First-principles data

Calculations on tetragonal PbHg2MgTe4 (#82) with HSE06 hybrid DFT yield a ρ of 6.254 g/cm^3, a mean nearest-neighbour (NN) spacing of 2.868 Å, a lattice parameter a of 6.732 Å, a lattice constant c of 13.39 Å and a ⟨d⟩ from the Pb site to its 4 NNs of 3.129 Å. Calculations on YNiAl (P-62m) with r2SCAN meta-GGA yield a ρ of 5.356 g/cm^3, a mean nearest-neighbour (NN) spacing of 2.680 Å, a lattice parameter a of 6.947 Å, a lattice constant c of 3.885 Å and a mean first-shell distance at the Ni site of 2.740 Å. Experiment gives YNiAl (P-62m) a = 7.04, c = 3.84 Å (ZrNiAl type). Calculations on cubic MgHf3As4 (#221) with r2SCAN meta-GGA yield a ρ of 8.961 g/cm^3, a mean nearest-neighbour (NN) spacing of 2.710 Å, a lattice parameter a of 5.421 Å and a ⟨d⟩ from the As site to its 6 NNs of 2.710 Å. With r2SCAN meta-GGA, we obtain for tetragonal CaZnO2 (#141) a ρ of 4.794 g/cm^3, a mean nearest-neighbour (NN) spacing of 2.080 Å, a lattice parameter a of 4.690 Å, a lattice constant c of 8.656 Å and a ⟨d⟩ from the Ca site to its 6 NNs of 2.345 Å. With r2SCAN+D3(BJ), we obtain for AgGaSSe (R3m) a ρ of 5.079 g/cm^3, a mean nearest-neighbour (NN) spacing of 2.434 Å, a lattice parameter a of 3.950 Å, a lattice constant c of 41.91 Å and a ⟨d⟩ from the Ag site to its 4 NNs of 2.427 Å. With r2SCAN meta-GGA, we obtain for rhombohedral Hf2GaZn3 (#166) a ρ of 10.67 g/cm^3, a mean nearest-neighbour (NN) spacing of 2.716 Å, a lattice parameter a of 5.126 Å, a lattice constant c of 12.78 Å and a ⟨d⟩ from the Zn site to its 6 NNs of 2.573 Å. With r2SCAN meta-GGA, we obtain for rhombohedral YInS2 (#166) a ρ of 4.316 g/cm^3, a mean nearest-neighbour (NN) spacing of 2.866 Å, a lattice parameter a of 3.985 Å, a lattice constant c of 22.48 Å and a ⟨d⟩ from the Y site to its 6 NNs of 2.751 Å. With r2SCAN meta-GGA, we obtain for tetragonal TaNbZn (#129) a ρ of 11.06 g/cm^3, a mean nearest-neighbour (NN) spacing of 2.782 Å, a lattice parameter a of 3.378 Å, a lattice constant c of 8.923 Å and a ⟨d⟩ from the Zn site to its 14 NNs of 2.971 Å.